## wurtzite aluminum nitride, defect pair of O replacing N and B replacing Al (O_{N}–B_{Al}), charge 0, spin 1/2, about Cs symmetry, nucleus: Al with 4 N at 1.87 to 1.90 Å, 4.82 Å from the atom with the most spin, mean of 2 alike
DD-PBE0 on HSE06 geometries results
remark: the isotropic part lacks core polarization
a_iso(²⁷Al): 15.9 MHz
²⁷Al anisotropic hyperfine constant b (A∥ = a + 2b): 0.83 MHz